| compound | space group | case | method | remark | result |
|---|---|---|---|---|---|
| Cu2SnS3 | - | slab cut parallel to the (010) plane, roughly 11 angstroms thick, using the ordered phase's crystallographic axes, outermost sulfur atoms replaced by tellurium | GGA-PBEsol | - | N(E) within ~0.2 eV of E_F 0.165 states/eV per atom |
| Ca3PtAl3Sn2 | - | slab cut parallel to the (10-10) plane, ≈12-Å-thick layer, indices in the ordered crystal's lattice basis | HSE | - | N(E) within ~0.2 eV of E_F 0.356 states/eV per atom |
| Sc3Au2Cu(110) surface | P4/mmm | 9.4-Å-thick slab | r²SCAN | - | N(E) within ~0.2 eV of E_F 0.846 states/eV per atom |
| Sc2MnFeCGe2 | Cm | (010) surface, 3.7 Å film | GGA-PBEsol | - | N(E) within ~0.2 eV of E_F 0.698 states/eV per atom; spin polarization P close to the Fermi level -5.42 %; maximum local spin moment 1.554 μB |
| Ta4VMo | - | slab cut parallel to the (110) plane, ~9 Å thick, outermost V replaced by Cr | r²SCAN | - | N(E) within ~0.2 eV of E_F 0.906 states/eV per atom |
| YRhZn | - | slab cut parallel to the (10-10) plane, roughly 12 angstroms thick, using the ordered phase's crystallographic axes, outermost rhodium atoms replaced by cobalt | HSE | - | N(E) within ~0.2 eV of E_F 0.314 states/eV per atom |
| In3Te | R-3m | (11-20) surface, 4.1 Å film | TM | doubtful | N(E) within ~0.2 eV of E_F 0.325 states/eV per atom |
| Hf2PdCu2 | P4/mbm | - | GGA-PBEsol | - | N(E) within ~0.2 eV of E_F 0.771 states/eV per atom; VRH shear modulus G 60.56 GPa; modulus of elasticity (Hill average) 161.5 GPa; C11 229.0 GPa; C12 133.4 GPa; C13 128.1 GPa |
| TiRuRhZn | P4mm | - | TM | - | N(E) within ~0.2 eV of E_F 0.527 states/eV per atom; mean carrier speed at the Fermi energy 3.934 10⁵ m/s |
| Pt6Pd5Ga(001) surface | Immm | 17.5-Å-thick slab | mBEEF | - | N(E) within ~0.2 eV of E_F 1.274 states/eV per atom |
| YCu4(001) surface | I4/mmm | 6.7-Å-thick slab | r2SCAN+D3(BJ)-ATM | - | N(E) within ~0.2 eV of E_F 0.419 states/eV per atom |
| Lu2Cu2In | P4/mbm | (100) surface, 10.9 Å film | HSE | - | N(E) within ~0.2 eV of E_F 0.590 states/eV per atom |
| Pd2Al | Pnma | (100) surface, 10.8 Å film | WC | - | N(E) within ~0.2 eV of E_F 0.399 states/eV per atom |
| ScZrSnC | P-6m2 | - | HSE03 | - | N(E) within ~0.2 eV of E_F 0.293 states/eV per atom |
| Sc4PdGa3(110) surface | P4/mmm | 9.4-Å-thick slab | HSE12 | - | N(E) within ~0.2 eV of E_F 0.445 states/eV per atom |
| rutile RuO2 | - | - | r²SCAN | - | N(E) within ~0.2 eV of E_F 0.506 states/eV per atom |
| HfNi8(100) surface | I4/mmm | 7.6-Å-thick slab | HSE | - | N(E) within ~0.2 eV of E_F 0.238 states/eV per atom; spin polarization P close to the Fermi level -32.78 %; maximum local spin moment 0.912 μB |
| SrCaAg3(010) surface | Cmcm | 13.9-Å-thick slab | r2SCAN+SOC | - | N(E) within ~0.2 eV of E_F 0.539 states/eV per atom |
| RuB | P63/mmc | - | HSE12s | - | N(E) within ~0.2 eV of E_F 0.196 states/eV per atom; mean carrier speed at the Fermi energy 8.646 10⁵ m/s |
| LaYAl2 | P4/mmm | - | HSE | - | N(E) within ~0.2 eV of E_F 0.331 states/eV per atom; mean carrier speed at the Fermi energy 5.853 10⁵ m/s |
| Hf2S(11-20) surface | P63/mmc | 10.0-Å-thick slab | r2SCAN+SOC | - | N(E) within ~0.2 eV of E_F 0.476 states/eV per atom |
| NbNi8 | - | slab cut parallel to the (100) plane, around 11 Å thick, {110} surface in the parent cubic setting, substitutional Cu on the outermost Ni sites | GGA-PBEsol | - | N(E) within ~0.2 eV of E_F 1.068 states/eV per atom; spin polarization P close to the Fermi level -11.18 %; maximum local spin moment 0.114 μB |
| HfRuPtSi2(100) surface | I-4m2 | 7.9-Å-thick slab | WC | - | N(E) within ~0.2 eV of E_F 0.621 states/eV per atom |
| Mo4Cr5(110) surface | I4/mmm | 6.3-Å-thick slab | HSE | - | N(E) within ~0.2 eV of E_F 0.780 states/eV per atom |
| Y3CuAl3Ge2 | P-62m | (10-10) surface, 12.0 Å film | r²SCAN | - | N(E) within ~0.2 eV of E_F 0.417 states/eV per atom |
| Mg3Y3Zn2Al | P-62m | (10-10) surface, 6.6 Å film | GGA-PBEsol | - | N(E) within ~0.2 eV of E_F 1.042 states/eV per atom |
| PtAg | Pmmn | (010) surface, 7.1 Å film | r²SCAN | - | N(E) within ~0.2 eV of E_F 0.559 states/eV per atom |
| NpPd2Ge2(100) surface | I4/mmm | 4.1-Å-thick slab | r²SCAN | - | N(E) within ~0.2 eV of E_F 0.645 states/eV per atom; spin polarization P close to the Fermi level 7.61 %; maximum local spin moment 3.980 μB |
| Sc4ZrNi5(110) surface | P4/mmm | 6.6-Å-thick slab | r²SCAN | - | N(E) within ~0.2 eV of E_F 0.676 states/eV per atom |
| B1 NpTe(110) surface | - | 12.9-Å-thick slab | LDA | doubtful | N(E) within ~0.2 eV of E_F 4.823 states/eV per atom; spin polarization P close to the Fermi level 89.81 % |
| Ca2Mg3Ag(10-10) surface | P63/mmc | 15.8-Å-thick slab | HISS | - | N(E) within ~0.2 eV of E_F 0.583 states/eV per atom |
| Nb2CoAl3(10-10) surface | P63/mmc | 4.4-Å-thick slab | HSE | - | N(E) within ~0.2 eV of E_F 0.450 states/eV per atom; spin polarization P close to the Fermi level 11.62 %; maximum local spin moment 1.350 μB |